Calculated properties

crystal	space group	system	method	E_vac − E_VBM [eV]
ordered Mg0.5Zn0.5O	P3m1, no. 156	(11-20) facet, 8.2 Å thick film	r2SCAN	5.83